| Formula | Functional | Remark | Volumetric mass density [g/cm³] |
|---|---|---|---|
| In0.66Sn0.23Al0.11Ox glass | r²SCAN+rVV10 | a learned potential made the glass | 6.44 |
| amorphous GaGeAsSe (atomic ratio Ga:Ge:As:Se = 12:46:11:31) | r²SCAN+rVV10 | a learned potential made the glass | 5.02 |
| amorphous AsTeS (atomic ratio As:Te:S = 12:50:38) | r²SCAN+rVV10 | a learned potential made the glass | 4.54 |
| amorphous Zn30.9In15.2O53.8 | r²SCAN+rVV10 | a learned potential made the glass | 6.14 |